[r2SCAN meta-GGA] LaAu4Ga2Al [R-3m]: resistivity times mean free path along worst axis = 23.7 ×10⁻¹⁶ Ω m²
[r2SCAN meta-GGA] Ba5Al5Pb [P-6m2]: mean Bader charge (Ba) = 1.07 e, mean Bader charge (Al) = -0.66 e, mean Bader charge (Pb) = -2.07 e
[r2SCAN meta-GGA] Ag6InBi [P-6m2]: plasma frequency = 5.55 eV, rms Fermi velocity = 9.01 ×10⁵ m/s, resistivity times mean free path = 15.6 ×10⁻¹⁶ Ω m², lowest plasma frequency = 5.45 eV, highest plasma frequency = 5.77 eV, resistivity times mean free path along best axis = 13.9 ×10⁻¹⁶ Ω m²
[r2SCAN meta-GGA] NbPdB [Cmcm]: unscreened plasma energy of free electrons = 4.57 eV, least unscreened plasma energy over polarisations = 2.93 eV, lowest plasmon = 18.21 eV, sunlight absorbed by an opaque piece = 42 %, daylight through a 10 nm film = 17 %, width of hyperbolic range = 0.00 eV
[r2SCAN meta-GGA] La3ZnGa3 [C2/m]: field gradient Vzz (Zn) = 3.91 ×10²¹ V/m², field gradient's asymmetry (Zn) = 0.36, quadrupole coupling size (Zn) = 11.5 MHz, highest NQR line (Zn) = 3.37 MHz
[r2SCAN meta-GGA] Sc5Pd2Pt5 [C2/m]: states at the Fermi level per eV per atom of its element (Sc 3d) = 0.52, states at the Fermi level per eV per atom of its element (Pd 4d) = 0.22, states at the Fermi level per eV per atom of its element (Pt 5d) = 0.20
[r2SCAN meta-GGA] Rb2PtH6 [Fm-3m]: energy above hull = 0.0 meV/atom, cohesive energy = 2.83 eV/atom, density = 4.02 g/cm³, formation energy with spin-orbit coupling = -0.476 eV/atom
[r2SCAN meta-GGA] MgRh4Ga3 [R-3m]: interband ε2 (3 eV) = 13, interband ε2 (5 eV) = 4.7
[r2SCAN+rVV10] C30H26I2N6Pd [P-1]: electrons per atom (filled shells, N 2p) = 2.7, band centre from the valence band top (filled shells, N 2p) = -5.95 eV, electrons per atom (filled shells, H 1s) = 0.7, band centre from the valence band top (filled shells, H 1s) = -6.11 eV, electrons per atom (filled shells, Pd 4d) = 9.0, band centre from the valence band top (filled shells, Pd 4d) = -1.64 eV
[r2SCAN+rVV10] K2SnS4 [C2/m]: electron density of states mass = 1.5 m_e, effective density of conduction states at 300 K = 4.4e+19 per cm³, distance to the next conduction band = 0.22 eV, hole mass = 0.97 m_e, hole density of states mass = 2.5 m_e, effective density of valence states at 300 K = 9.9e+19 per cm³
[r2SCAN+U] LiCo(SO4)(OH) [P21/c]: hole mass (along c) = 4.2 m_e, hole mass (along b) = 6.2 m_e
[r2SCAN+rVV10] KTl2RuBr8 [P2/m]: mean Bader charge (K) = 0.84 e, mean Bader charge (Tl) = 0.86 e, mean Bader charge (Ru) = 0.89 e, mean Bader charge (Br) = -0.43 e
[r2SCAN+rVV10 shifted to the HSE06 gap] Cs3AsCl6 [P21/c]: refractive index at 589 nm (at 15° from a) = 1.86, refractive index at 589 nm (at 19° from c) = 1.87, refractive index at 589 nm (along b) = 1.87
[r2SCAN meta-GGA] Li4Yb(BO3)2 [Pnnm]: plasma frequency = 0.66 eV, rms Fermi velocity = 1.34 ×10⁵ m/s, resistivity times mean free path = 326 ×10⁻¹⁶ Ω m², lowest plasma frequency = 0.59 eV, highest plasma frequency = 0.78 eV, resistivity times mean free path along best axis = 246 ×10⁻¹⁶ Ω m²
[HSE06 hybrid DFT] Nb5S8 [C2/m]: sizes of the largest moments within atomic spheres (Nb) = 0.89 μB
[r2SCAN+rVV10] C20H26MnN4O12S2 [P-1]: quadrupole coupling size (S) = 1.41 MHz, highest NQR line (S) = 0.715 MHz